DFT results

At the GAM level, a Ni-for-Pd substitution (NiPd) (4-fold site) in orthorhombic Sr2PtPd3Si4 (space group C222, No. 21) (1 in 9) shows a density of states within about 0.4 eV of the Fermi energy of 0.476 states/eV per atom.
At the r2SCAN meta-GGA level, orthorhombic La2Ag4ZnAl3 (space group C222, No. 21) shows a density of states within about 0.4 eV of the Fermi energy of 0.631 states/eV per atom.
At the DFT-LDA level, N substituting for Se (6-fold site) in Ti3Se4 (space group P63/m) (6.25% N) shows a density of states within about 0.4 eV of the Fermi energy of 0.545 states/eV per atom.
According to DFT (PBEsol), Y substituting for La (15-fold site) in La2Zn5Sn (space group P21/m) (1 in 8) has a density of states within about 0.4 eV of the Fermi energy of 0.468 states/eV per atom.
According to vdW-DF, a neutral Ti-on-Ta antisite in TiTaCo2Al4 (space group P4mm) (32-atom cell) has a density of states within about 0.4 eV of the Fermi energy of 0.716 states/eV per atom.
According to HSE06 hybrid DFT, a neutral O vacancy (next to 1 Hf and 2 Ti) in HfWTi2O8 (space group C222) (36-atom cell) has a density of states within about 0.4 eV of the Fermi energy of 0.085 states/eV per atom, an electron spin polarization in an energy window around E_F of 95.49 %, a total magnetization of the cell of 6 Bohr magnetons and a largest local magnetic moment (spin contribution) of 0.882 Bohr magnetons.
At the BEEF-vdW level, tetragonal Nb2VW (space group P4/mmm, No. 123) (remark: not the ground state; doubtful) shows a density of states within about 0.4 eV of the Fermi energy of 1.254 states/eV per atom.
At the r2SCAN+D3(BJ) level, orthorhombic Ta2Zn3Al3 (space group Pmmm, No. 47) shows a density of states within about 0.4 eV of the Fermi energy of 0.286 states/eV per atom.
According to DFT (PBEsol), Mg7AgSi4 (space group Cm) (middle pair) has a density of states within about 0.4 eV of the Fermi energy of 0.297 states/eV per atom.
According to DFT (PBEsol), a neutral B vacancy in TaRu3B (space group Pm-3m) (35-atom cell) has a density of states within about 0.4 eV of the Fermi energy of 0.398 states/eV per atom.
At the optB88-vdW level, an As-for-Se substitution (AsSe) (site 7 of 8) in monoclinic TaMo3Se8 (space group Pm, No. 6) (6.25% As) (remark: doubtful: the average over energy may be far from the value at the Fermi level itself, and can even change the other way) shows a density of states within about 0.4 eV of the Fermi energy of 0.406 states/eV per atom.
According to HSE12s, a Bi-for-Si substitution (BiSi) (5-fold site) in tetragonal BaPdSi3 (space group I4mm, No. 107) (1 in 15) has a density of states within about 0.4 eV of the Fermi energy of 0.291 states/eV per atom.